DFT results

* LiIrSb (P4/nmm, tetragonal): r²SCAN Vzz(Ir) 5.42 ×10²¹ V/m², EFG asymmetry parameter η at the Ir site 0.00
* TaNb4Ir5 (P4/mmm): r²SCAN Vzz(Ta) 0.57 ×10²¹ V/m², magnitude of the Ta quadrupole coupling constant 43.7 MHz, maximum tantalum nuclear quadrupole resonance (NQR) frequency 9.37 MHz
* Sc2AgAu (P4/mmm, tetragonal): r²SCAN Vzz(Au) -5.60 ×10²¹ V/m², EFG asymmetry parameter η at the Au site 0.00, magnitude of the Au quadrupole coupling constant 74.0 MHz
* Mg4PdPt2 (R-3m, rhombohedral): r²SCAN Vzz(Pt) 1.20 ×10²¹ V/m², EFG asymmetry parameter η at the Pt site 0.00
* Ti2Ta2Pt (I4/mmm, tetragonal): r²SCAN Vzz(Pt) -31.0 ×10²¹ V/m², EFG asymmetry parameter η at the Pt site 0.00
* MnPt2Zn8 (Immm, orthorhombic): r²SCAN Vzz(Pt) 16.8 ×10²¹ V/m², EFG asymmetry parameter η at the Pt site 0.60
* gold(I) iodide (AuI) (Cmme, orthorhombic): r²SCAN+rVV10 Vzz(Au) -26.3 ×10²¹ V/m², EFG asymmetry parameter η at the Au site 0.10, magnitude of the Au quadrupole coupling constant 347 MHz, maximum gold nuclear quadrupole resonance (NQR) frequency 174 MHz
* La2AuAl6Ge4 (R-3m, rhombohedral): r²SCAN Vzz(Au) 5.98 ×10²¹ V/m², EFG asymmetry parameter η at the Au site 0.00, magnitude of the Au quadrupole coupling constant 79.1 MHz, maximum gold nuclear quadrupole resonance (NQR) frequency 39.6 MHz
* IrZn4Ga (C2/c, monoclinic): r²SCAN Vzz(Ir) 7.99 ×10²¹ V/m², EFG asymmetry parameter η at the Ir site 0.19, magnitude of the Ir quadrupole coupling constant 158 MHz, maximum iridium nuclear quadrupole resonance (NQR) frequency 79.3 MHz
* Ba2AuZn3Sn4 (P-4m2, tetragonal): r²SCAN Vzz(Au) -7.66 ×10²¹ V/m², EFG asymmetry parameter η at the Au site 0.00
* Y3MgAgAu2Cd2 (Amm2): r²SCAN Vzz(Au) 21.2 ×10²¹ V/m², EFG asymmetry parameter η at the Au site 0.18, magnitude of the Au quadrupole coupling constant 281 MHz, maximum gold nuclear quadrupole resonance (NQR) frequency 141 MHz
* CaIrPdGe2 (I-4m2): r²SCAN Vzz(Ir) -9.47 ×10²¹ V/m², EFG asymmetry parameter η at the Ir site 0.00
* La2Rh3Pt (R-3m, rhombohedral): r²SCAN Vzz(Pt) -28.8 ×10²¹ V/m², EFG asymmetry parameter η at the Pt site 0.00
* Zn2AuTe3 (Cc): r²SCAN+rVV10 Vzz(Au) 9.35 ×10²¹ V/m², EFG asymmetry parameter η at the Au site 0.22, magnitude of the Au quadrupole coupling constant 124 MHz, maximum gold nuclear quadrupole resonance (NQR) frequency 62.3 MHz
* BaSr2Zn2Ge2 (R-3m): r²SCAN+rVV10 Vzz(Ge) -2.01 ×10²¹ V/m², EFG asymmetry parameter η at the Ge site 0.00, magnitude of the Ge quadrupole coupling constant 9.54 MHz, maximum germanium nuclear quadrupole resonance (NQR) frequency 1.59 MHz
* Ni3Pt (Pnma, orthorhombic): r²SCAN Vzz(Pt) 1.81 ×10²¹ V/m², EFG asymmetry parameter η at the Pt site 0.67
* Zr5IrZn4 (P4/mmm): r²SCAN Vzz(Ir) -18.2 ×10²¹ V/m², EFG asymmetry parameter η at the Ir site 0.00, magnitude of the Ir quadrupole coupling constant 359 MHz, maximum iridium nuclear quadrupole resonance (NQR) frequency 180 MHz
* U2Ir2In (P4/mbm): r²SCAN Vzz(Ir) -28.3 ×10²¹ V/m², EFG asymmetry parameter η at the Ir site 0.80, magnitude of the Ir quadrupole coupling constant 558 MHz, maximum iridium nuclear quadrupole resonance (NQR) frequency 307 MHz
* Ir2HfGa (P4/mmm): r²SCAN Vzz(Ir) 17.3 ×10²¹ V/m², EFG asymmetry parameter η at the Ir site 0.84, magnitude of the Ir quadrupole coupling constant 342 MHz, maximum iridium nuclear quadrupole resonance (NQR) frequency 190 MHz, Vzz(Hf) -14.6 ×10²¹ V/m²
* PtCuSi (Pnma, orthorhombic): r²SCAN Vzz(Pt) -7.08 ×10²¹ V/m², EFG asymmetry parameter η at the Pt site 0.49
* Ba3Sr3Ag2In (P-62m, hexagonal): r²SCAN Vzz(Ba) 2.11 ×10²¹ V/m², EFG asymmetry parameter η at the Ba site 0.68, magnitude of the Ba quadrupole coupling constant 12.1 MHz, maximum barium nuclear quadrupole resonance (NQR) frequency 6.48 MHz, Vzz(Sr) 1.79 ×10²¹ V/m², EFG asymmetry parameter η at the Sr site 0.37
* Fe5Pt (Cmmm, orthorhombic): r²SCAN Vzz(Pt) 3.39 ×10²¹ V/m², EFG asymmetry parameter η at the Pt site 0.21
* Y2RhIr (P4/mmm): r²SCAN Vzz(Ir) -1.10 ×10²¹ V/m², EFG asymmetry parameter η at the Ir site 0.00
* V4Mo3Pt (P4/mmm, tetragonal): r²SCAN Vzz(Pt) 0.99 ×10²¹ V/m², EFG asymmetry parameter η at the Pt site 0.00
* Sr3Au6Ge2Si (P-3m1, trigonal): r²SCAN Vzz(Au) -35.1 ×10²¹ V/m², EFG asymmetry parameter η at the Au site 0.03, magnitude of the Au quadrupole coupling constant 464 MHz, maximum gold nuclear quadrupole resonance (NQR) frequency 232 MHz
* V5Cr4Au (P4/mmm, tetragonal): r²SCAN Vzz(Au) -14.5 ×10²¹ V/m², EFG asymmetry parameter η at the Au site 0.00, magnitude of the Au quadrupole coupling constant 191 MHz, maximum gold nuclear quadrupole resonance (NQR) frequency 95.7 MHz
* Sr2LaAu (P4mm, tetragonal): r²SCAN Vzz(La) 0.97 ×10²¹ V/m², magnitude of the La quadrupole coupling constant 4.84 MHz, maximum lanthanum nuclear quadrupole resonance (NQR) frequency 1.04 MHz, Vzz(Au) -3.50 ×10²¹ V/m², EFG asymmetry parameter η at the Au site 0.00
* Y3MgRhIr2Zn2 (Amm2, orthorhombic): r²SCAN Vzz(Ir) 17.8 ×10²¹ V/m², EFG asymmetry parameter η at the Ir site 0.37, magnitude of the Ir quadrupole coupling constant 351 MHz, maximum iridium nuclear quadrupole resonance (NQR) frequency 179 MHz
* RhPt4Cu3 (I4/mmm, tetragonal): r²SCAN Vzz(Pt) 4.32 ×10²¹ V/m², EFG asymmetry parameter η at the Pt site 0.03
* Y2PdPtAl4 (Amm2): r²SCAN Vzz(Pt) 13.6 ×10²¹ V/m², EFG asymmetry parameter η at the Pt site 0.02
* LaYNiPt (Amm2, orthorhombic): r²SCAN Vzz(Pt) -24.3 ×10²¹ V/m², EFG asymmetry parameter η at the Pt site 0.19
* C6H12Cl2HgN4O3 (P-1, triclinic): r²SCAN+rVV10 Vzz(Hg) -38.4 ×10²¹ V/m², EFG asymmetry parameter η at the Hg site 0.48, magnitude of the Hg quadrupole coupling constant 359 MHz, maximum mercury nuclear quadrupole resonance (NQR) frequency 186 MHz